Crystal & Space group & System & Method & Theoretical band gap [eV] \\
\hline
Zr2V2C3 & #160 & constrained to the Ta2V2C3 lattice & PBEsol & 0.00 \\
Pt2Ti3Al5 & P4/mmm & - & PBEsol & 0.00 \\
Sn2As2Se & #166 & - & HSE06+D3(BJ) & 0.00 \\
Ni6PdCo & #123 & - & WC & 0.00 \\